Simulation summary

Crystal, Symmetry, Functional, E_form [eV atom⁻¹], expt.
monoclinic CsTa2O5(OH), Cc, DFT (r2SCAN), -2.72, -
orthorhombic RbLu2F7, Cmmm, DFT (r2SCAN), -4.14, -
RbNaMg2F6, R3, DFT (r2SCAN), -3.49, -
YPtN, F-43m, r2SCAN+D4, -0.56, -
rhombohedral La2NCl, R-3m, DFT (r2SCAN), -1.85, -
hexagonal TiV4B4P3, P-6m2, r2SCAN+rVV10, -0.95, -
monoclinic ZrTaTe6, Pm, r2SCAN+rVV10, -0.56, -
tetragonal BaSrH2I2, P4mm, DFT (r2SCAN), -1.39, -
Nb2Be2Al, P4/mbm, DFT (r2SCAN), -0.28, -
two-layer pseudowollastonite (CaSiO3), C2/c, DFT (r2SCAN), -3.26, "formation enthalpy -377.4 kcal/mol (α (pseudowollastonite), 298 K)"
trigonal NiAuSn2, P-3m1, DFT (r2SCAN), -0.20, -
Cu2CdO2, I41/amd, hybrid DFT (HSE06), -0.63, -